Simulation summary

When an O atom (bonded to 4 In; 3.46 Å from the defect) at interstitial H (charge -1; as a hydroxyl; nearest metals Ga at 2.7 Å, In at 2.7 Å, In at 2.8 Å, In at 2.9 Å and In at 3.1 Å) in amorphous In-Ga-Zn oxide (In:Ga:Zn = 2:2:1) is calculated with LAK on r2SCAN geometries (remark: such values missed their lab check; a learned potential made the glass; metals trap two of the electrons, and in HSE06 such forms are almost never as stable as charge +1), the C_Q(¹⁷O) is 2.65 MHz.

When an O atom (bonded to 2 In and 2 Zn at 2.01 to 2.19 Å) in a-InZnO (In:Zn = 1:1) (defect-free, quenched sample 3) is calculated with LAK on r2SCAN geometries (remark: such values missed their lab check; a learned potential made the glass), the C_Q(¹⁷O) is -0.56 MHz.

We ran r2SCAN on an O atom (bonded to 1 In and 3 Zn; 3.65 Å from the defect) at an O vacancy (charge +2; the missing O was bonded to 1 In, 2 Ga and 1 Zn; nearest metals In at 2.2 Å, Zn at 2.4 Å, Ga at 2.5 Å, Ga at 2.8 Å and In at 3.1 Å) in amorphous InGaZnO₄ quenched at 3 K/ps (remark: such values missed their lab check; a learned potential made the glass) and found that its C_Q(¹⁷O) is -1.55 MHz and its asymmetry ηQ of the quadrupole coupling tensor is 0.86.

When an O atom (bonded to 2 In and 2 Zn; 2.86 Å from the defect) at an O vacancy holding one H (charge +1; as H on metal; the missing O was bonded to 3 In; nearest metals In at 2.0 Å, In at 2.1 Å, In at 2.2 Å, In at 3.2 Å and Ga at 3.6 Å) in a-InGaZnO (In:Ga:Zn = 3:1:1) is calculated with HSE06 on r2SCAN geometries (remark: such values missed their lab check; a learned potential made the glass), the C_Q(¹⁷O) is -3.72 MHz.